First-principles data

BeGa2Se4 [I-4, no. 82] | GGA-PBE | net magnetic moment: 0.00 μB per atom
NaMgCrF6 [C2, no. 5] | r2SCAN+U | net magnetic moment: 0.00 μB per atom
Co2IrGa2 [P2/m, no. 10] | LDA (remark: the magnetic order is undecided) | net magnetic moment: 0.00 μB per atom
GaGe2Br7 [P-1] | r2SCAN+D4 | net magnetic moment: 0.00 μB per atom
olivine lithium manganese arsenate | r2SCAN+U | net magnetic moment: 0.00 μB per atom
Eu2BrF3 [P-3m1, no. 164] | r²SCAN (remark: the magnetic order is undecided) | net magnetic moment: 2.33 μB per atom
Sr4Sn3VO12 [P2_1/m, no. 11] | r2SCAN+U (remark: the magnetic order is undecided) | net magnetic moment: 0.05 μB per atom
YGaI6 [R3] | r2SCAN+rVV10 | net magnetic moment: 0.00 μB per atom
Be3O2F2 [P-4m2, no. 115] | r2SCAN+rVV10 | net magnetic moment: 0.00 μB per atom
Lu2ZrWO8 [I-42m] | r²SCAN | net magnetic moment: 0.00 μB per atom
YV2Si2 [I4/mmm] | GGA-PBE | net magnetic moment: 0.00 μB per atom
CaCoH3 [Pm-3m, no. 221] | r²SCAN | net magnetic moment: 0.00 μB per atom
Lu3O4Cl [R-3m, no. 166] | r²SCAN | net magnetic moment: 0.00 μB per atom
ThAsTe [P2_1/c, no. 14] | GGA-PBE | net magnetic moment: 0.00 μB per atom
Zr5AlSn3 [P6_3/mcm, no. 193] | GGA-PBE | net magnetic moment: 0.00 μB per atom
KV3O5 [P1, no. 1] | r2SCAN+U | net magnetic moment: 0.00 μB per atom
NiZr(BO3)2 [R-3] | GGA-PBE | net magnetic moment: 0.00 μB per atom
BiCrTeO6 [P-31c, no. 163] | r2SCAN+U | net magnetic moment: 0.00 μB per atom
CsNiRhTe2 [I-4m2, no. 119] | GGA-PBE | net magnetic moment: 0.00 μB per atom
2H-BaCoO3 [P63/mmc] | r2SCAN+U+rVV10 (remark: the magnetic order is undecided) | net magnetic moment: 0.20 μB per atom
iron oxyhydroxide [I4/m, no. 87] | GGA-PBE | net magnetic moment: 0.00 μB per atom
ScMnNi4 [P6_3mc, no. 186] | r²SCAN | net magnetic moment: 0.96 μB per atom
RbLi3TiS4 [I222] | r2SCANh | net magnetic moment: 0.00 μB per atom
Mg3W2Cl12 [P-31m, no. 162] | r2SCAN+U | net magnetic moment: 0.00 μB per atom